DFT results

ferroelectric orthorhombic HfO2, Sc_Hf-F_O pair, charge +1, spin 1/2, on the O site with 3 Hf at a mean 2.10 Å, about C1 symmetry, nucleus: F with 1 Sc at 2.15 Å, 2 Hf at 2.24 to 2.26 Å and 1 O at 2.47 Å, part of the defect, 2.96 Å from the atom with the most spin
functional: PBEsol on HSE06 geometries
remark: a lower, rearranged state exists; the electron may be partly the host's own; in a test radical the isotropic part was over 25% off the all-electron value
isotropic ¹⁹F hyperfine coupling a: -0.64 MHz
axial ¹⁹F hyperfine coupling b (A∥ = a + 2b): 1.51 MHz